[r²SCAN] trigonal Ir2ReMo2B3 (#156): shear elastic modulus = 83 GPa, elastic modulus = 229 GPa
[r²SCAN] cubic Sc3CuO6 (#206): shear elastic modulus = 77 GPa, elastic modulus = 201 GPa
[HSE] orthorhombic GaScCaO4 (#62): calculated E_gap = 5.5 eV
[r²SCAN] trigonal TiAl2La2BaO9 (#158): cell volume per atom = 12 Å^3/atom
[r2SCAN+U] LaCoO3 (P-1): density ρ = 7.11 g/cm³ [lab value: LaCoO3 (perovskite, R-3c): density 7.3 g/cm³ (from unit-cell volume)]
[r2SCAN+U] monoclinic CoLiP2O7 (#14): formation energy = -2.2 eV per atom
[r²SCAN] Ba6Ti4Nb4O19 (Cm): magnetization M = 0.0 μ_B/atom
[r²SCAN] Na2CuP (Cmcm): calculated E_gap = 0.8 eV
[r²SCAN] trigonal Hg2Ti3B4 (#164): shear elastic modulus = 75 GPa, elastic modulus = 193 GPa
[HSE] tetragonal ZnRb2SiO4 (#82): calculated E_gap = 5.5 eV
[r2SCAN+rVV10] tetragonal SnHgAg2Te4 (#111): magnetization M = 0.0 μ_B/atom
[r²SCAN] tetragonal UOTe (#129): shear elastic modulus = 44 GPa, elastic modulus = 106 GPa